Simulation summary

| crystal | symmetry | case | method | d_Cr–O (4 nearest O) [Å] | spring constant along the Cr–O axis for each of the 4 nearest O atoms [eV/Å²] | Cr–O distance (5th to 6th nearest O atoms) [Å] | Cr–O stretching force constant for the 5th to 6th nearest O atoms [eV/Å²] |
|---|---|---|---|---|---|---|---|
| ZnInGaO4 | R3m | Cr_In, neutral defect with 3 unpaired electrons, host modeled as ordered | DFT-PBEsol | 2.04 | 2.8 | 2.04 | 2.6 |